Computed values

formula & space group & case & theory & substitution energy [eV] \\
\hline
AlIn$_{5}$N$_{2}$As$_{4}$ & No. 156 & $\mathrm{Si_{As}}$ (site 1 of 4), site fraction 1/12 & r2SCAN & 1.52 \\
BaSbAs$_{2}$ & No. 12 & $\mathrm{Pb_{Sb}}$, site fraction 1/8 & PBEsol & 0.24 \\